B1 Rh6 Zn5 (010) (space group No. 71), d_slab = 8.9 Å | HISS | WF 4.11 eV
Zr4NbC4, (001) film, about 9 Å thick (on the ordered crystal's own axes), with Si for the outermost C | HSE06 | WF 4.50 eV